amorphous InGaZnO_x (In/Ga/Zn molar ratio 2/1/3), O atom (bonded to 1 In, 1 Ga and 3 Zn at 1.90 to 2.50 Å), defect-free quenched configuration #4 by HSE06 on r2SCAN geometries (remark: such values missed their lab check; a learned potential made the glass) => ¹⁷O C_Q 3.57 MHz
gaseous Si(vinyl)2, name: divinylsilicon by G0W0@ωB97X-D3(BJ)//ωB97X-D3(BJ) => binding energy of occupied level 7, counted from the highest, with levels of like energy grouped 15.1 eV, binding energy of occupied level 8, counted from the highest, with levels of like energy grouped 16.0 eV, binding energy of occupied level 9, counted from the highest, with levels of like energy grouped 16.7 eV, binding energy of occupied level 10, counted from the highest, with levels of like energy grouped 18.8 eV, binding energy of occupied level 11, counted from the highest, with levels of like energy grouped 19.6 eV
otherwise clean Si0.25Ge0.75(001)-2×1, band of the Si-H stretch of SiH bonded to two Ge and Si (2 modes per cell) at the reacting site before the step H* + H* → H2(g) (at the two atoms of one dimer (Si-H and Si-H)), supercell cross-section 2.5 nm² by r2SCAN+rVV10 => intensity-weighted centroid of the harmonic frequencies 2163 cm⁻¹, anharmonic frequency (Morse estimate) 2082 cm⁻¹, ω_harm (D in place of H) 1556 cm⁻¹
reaction Pt(CH3)2(CO)2* + H* → Pt(CH3)(CO)2* + CH4* on Si-terminated PtSi(011) (axes b < a < c) precovered with 2.5 H per nm², cell cross-section 1.58 nm^2 by harmonic transition-state theory on rev-vdW-DF2 (remark: this method missed its lab check on clean surfaces' barriers; it may split as it lands; may be too fast, as any rise to the separated fragments isn't counted) => log10 of the forward reaction rate per site in s⁻¹ at unit coverages and 200 °C 1.4, log10 of the forward reaction rate per site in s⁻¹ at unit coverages and 300 °C 3.5, log10 of the forward reaction rate per site in s⁻¹ at unit coverages and 400 °C 4.9